BHOC(CH3)(CHC(CH3)(O))(a) → BOC(CH3)(CHC(CH3)(O))(a) + H(a) on iridium(211) by harmonic transition-state theory on optB88-vdW//rev-vdW-DF2 (remark: the same calculation in rev-vdW-DF2 missed its lab check on barriers) -> log10 of the forward rate constant in s⁻¹ (200 °C) 9.6, log10 of the forward rate constant in s⁻¹ (300 °C) 10.3, log10 of the forward rate constant in s⁻¹ (400 °C) 10.7, log10 of the backward rate constant in s⁻¹ (300 °C, per site at unit coverages) 2.8
C–H activation step 1,3-CHD(ad) → c-CH2CHCHCHCHCH(ad) + H(ad) on nickel (111), chd: 1,3-cyclohexadiene by optB88-vdW//rev-vdW-DF2 (remark: not checked against measurements) -> reaction energy (each species adsorbed separately) -0.47 eV
N_O in low-density a-InGaZnO4 (4.75 g/cm³), original O-site coordination: 1 Ga + 2 In at 1.82, 2.07 and 2.17 Å, respectively by HSE06 (relaxed in HSE06) (remark: a learned potential made the glass; not checked against measurements, and a related check on crystals missed; one site in one model) -> reaction energy of filling the O vacancy (negative if favourable) (from ½N2, charge 0 when empty and -1 when filled, Fermi level at the conduction band minimum) 0.88 eV, reaction energy of filling the O vacancy (negative if favourable) (from ½N2, charge +2 when empty and -1 when filled, Fermi level at the conduction band minimum) -1.16 eV
O vacancy near the interface of SiO2 on the polar faces of GaN, 3.6 Å deep in a-SiO2 on Ga-face GaN (0001), interface 1, 2 Si neighbours, Fermi level at the GaN valence-band maximum, chemical potential from the O2 molecule by hybrid DFT (HSE06) (remark: one site in one model; a nearby site is lower; a lower state of another sort isn't counted; not checked against measurements) -> formation energy (charge +1) 3.85 eV
reaction HCl* → Cl* + H* on Si-terminated ZrSi2(021) (axes c < a < b) by RPBE//rev-vdW-DF2 (remark: not checked against measurements) -> reaction energy (each species adsorbed separately) -1.85 eV
gas-phase oxygen atom transfer (OAT) reaction of MoO2F2 with CO forming MoOF2 and CO2 by PBE0-D3(BJ)//ωB97X-D3(BJ) (remark: the same calculation in ωB97M-V missed its lab check on activation energies) -> activation enthalpy at 298 K (from separated reactants, triplet path) 268.2 kJ/mol
loss of one H atom from adsorbed CH4 to the W(110) surface, leaving CH3* and H* by r²SCAN+rVV10//rev-vdW-DF2 (remark: not checked against measurements) -> reaction energy (each species adsorbed separately) -1.15 eV
distorted form of the adsorbate-free c-TaN(100) surface, surface Ta atom (bonded to 5 N, and to Cl of the adsorbate; 0.5 Å below the adsorbate-free surface's top heavy atom) beside reacted SiMe3Cl (split into C3H9Si (on Ta) and Cl (on Ta)), surface concentration Γ = 0.65 nm⁻² by r²SCAN on r²SCAN+rVV10 geometries (remark: the thin slab distorts; the surface is metastable, as it has a lower form; other products may be lower) -> Bader charge of Ta (ground state) 1.99 e, Bader charge of Ta (with the core hole, counting its charge) 1.49 e
hydrogenated amorphous silicon carbonitride (a-SiCN:H, 39 at.% H, Si36N22C28H54 cell), one NH3 molecule by rev-vdW-DF2 on r²SCAN+rVV10 geometries (remark: not checked against measurements; the glass is a bond-switching model) -> solution energy at the lowest site (from the free gas, negative if bound, median over 5 cells) -0.53 eV
O2 adsorbed on bare Pt(111), coverage 0.94 per nm², intact by RPBE (remark: the same calculation in r2SCAN+rVV10 missed its lab check) -> adsorption energy (negative if bound) -0.11 eV
Al(AsH3)⁻(g) → Al⁻(g) + AsH3(g) by ωB97M-V//ωB97X-D3(BJ) (remark: not checked against measurements) -> dissociation energy at 0 K 0.22 eV
amorphous Ta2O5 with 4.7 OH per nm², carrying the product of MoCl5 → MoCl4* + Cl* (with one of the surface's O pulled off it and onto the Mo in the product's settled form), reaction MoOCl4* + H2 → MoHCl4(OH)*, 1.27 nm² cell by rev-vdW-DF2//r²SCAN+rVV10 (remark: not checked against measurements; one patch of a glass that a learned potential made; the precursor's own reaction is doubtful; the reference surface relaxed to a lower form; the slab has a lower form) -> reaction energy (from the separated reactants to the adsorbed products) 0.89 eV
the aqueous equilibrium [Co(H2O)6]²⁺ + CHN4⁻ ⇌ [Co(CHN4)(H2O)5]⁺ + H2O, ligand, in any protonation state: tetrazolate by ωB97M-V/SMD//B3LYP-D4 with 12 explicit outer waters (remark: this method missed its lab check; the method's mean absolute error on like measurements is 1.8 log units) -> log10 of the binding constant at 25 °C 4.5, standard Gibbs energy of reaction at 25 °C -25.7 kJ/mol
Lu-doped zinc-blende Al0.83Sc0.17N (12.5% of cations replaced), 0 GPa, Al34Sc8Lu6N48 quasirandom supercell, single configuration by r²SCAN+rVV10 (remark: the same calculation in HSE06 missed its lab check) -> calculated band gap (counting any defect levels) 3.29 eV
bare β-Si3N4(0001), reaction ZnEt2 → ZnEt* + Et* (dissociative adsorption), simulation box cross-sectional area: 1.50 nm2 by HSE06-D3(BJ)//r²SCAN+rVV10 -> calculated gap of the thin slab with its surface states (before the step) 3.77 eV, highest occupied level of the slab (before the step, relative to vacuum) -6.76 eV, lowest unoccupied level of the slab (before the step, relative to vacuum) -2.99 eV, calculated gap of the thin slab with its surface states (with the products adsorbed) 3.48 eV
Hf0.5Zr0.5O2:(Al,W) in the polar Pca2₁ phase, on 6.25% and 3.12% of cation sites respectively, 0 GPa, Zr15Hf14Al2WO64 quasirandom supercell, single configuration by hybrid DFT (HSE06) (remark: not checked against measurements; uncertain, as one strain is very soft) -> Hill bulk modulus 166 GPa, Hill shear modulus 86 GPa
SiC (F-43m), in tension along [100], other stresses relaxed by DFT (r2SCAN) -> transverse strain (perpendicular to the load and to [010], at 15% tensile strain) -2.1 %, transverse strain (perpendicular to the load and to [010], at 17.5% tensile strain) -2.3 %, transverse strain (perpendicular to the load and to [010], at 20% tensile strain) -2.3 %, transverse strain (perpendicular to the load and to [010], at 22.5% tensile strain) -2.2 %, transverse strain (perpendicular to the load and to [010], at 25% tensile strain) -2.1 %, transverse strain (perpendicular to the load and to [010], at 27.5% tensile strain) -1.8 %
CsCl-type ruthenium monosilicide (Pm-3m), r2SCAN-optimized geometry by r²SCAN + Boltzmann transport with a constant mean free path (remark: this method missed its lab check; the mean Hall coefficient's sign depends on the scattering that is assumed) -> ordinary weak-field Hall coefficient at 295 K (negative if electron-like) -2.70 ×10⁻¹⁰ m³/C
magnesium monoxide (Fm-3m), V_Mg defect, charge +1, spin 3/2, about C2v symmetry, nucleus: O with 5 Mg at 2.05 to 2.09 Å, 3.03 Å from the atom with the most spin, mean of 2 alike by r²SCAN on HSE06 geometries (remark: HSE06, which gave the structure, may spread the hole too far; in a test radical the isotropic part was over 25% off the all-electron value) -> isotropic ¹⁷O hyperfine coupling a -8.46 MHz, axial ¹⁷O hyperfine coupling b (A∥ = a + 2b) -8.04 MHz
a-In-Zn-O (cation ratio In:Zn = 1:1), H on metal at an O vacancy holding two H (charge +2) by HSE06 on r²SCAN geometries (remark: such values missed their lab check, which had only other elements; a learned potential made the glass; some sites aren't minima in HSE06) -> size of the quadrupole coupling C_Q of ²H (mean over 4 sites) 0.043 MHz, size of the quadrupole coupling C_Q of ²H (lowest of 4 sites) 0.038 MHz, size of the quadrupole coupling C_Q of ²H (highest of 4 sites) 0.050 MHz, scatter (1σ) of the size of the quadrupole coupling C_Q of ²H (over 4 sites) 0.006 MHz
gaseous Sb(CF3)Cl, name: chloro(trifluoromethyl)antimony by ωB97M-V//ωB97X-D3(BJ) (remark: not checked against measurements) -> adiabatic electron affinity 2.18 eV
bare Al(111) slab, Cl atom (in Cl2MoO; bonded to Mo) of the adsorbed product of the step MoO2Cl2 → MoOCl2* + O*, surface concentration Γ = 0.91 nm⁻² by r²SCAN ΔSCF on r²SCAN+rVV10 geometries (remark: not checked against measurements; the product may have lower forms) -> core-level Cl 2p3/2 binding-energy shift (relative to Cl bonded to Mo in gaseous MoO2Cl2, after adding the adsorbate-free surface's work function) -4.33 eV, initial-state part of the Cl 2p3/2 shift (relative to Cl bonded to Mo in gaseous MoO2Cl2, after adding the adsorbate-free surface's work function) -1.72 eV, final-state (screening) part of the Cl 2p3/2 shift (relative to Cl bonded to Mo in gaseous MoO2Cl2, after adding the adsorbate-free surface's work function) -2.61 eV
SiO2(101) surface (α-cristobalite) bearing 4.9 OH/nm² as single silanols, reaction O-SiMe3* + OH → O-SiMe2(OH)* + Me (ligand's substitution by a radical; following O-H* + SiMe3(NMe2) → O-SiMe3* + HNMe2; the grafted Si is bonded to one O of the surface), slab model with a 1.63 nm² lateral cell by r²SCAN+rVV10 (remark: not checked against measurements; other bonds change too) -> reaction energy (from the separated reactants to the separated products) -1.82 eV, reaction energy (from the separated reactants to the adsorbed products, before desorption) -2.06 eV, desorption energy of the gaseous product 0.25 eV
the transition state of the gas-phase reaction CH3C(O)OH + Si(O)(OSiH3)3 → CH2C(O)OH + Si(OH)(OSiH3)3, doublet path; second reactant: a molecular model of a non-bridging oxygen, which is an Si-O radical; surface modeled: silica by ωB97X-D3(BJ) -> C-H distance (breaking bond) 1.21 Å, C-H Mayer bond order (breaking bond) 0.69, O-H distance (forming bond) 1.33 Å, O-H Mayer bond order (forming bond) 0.30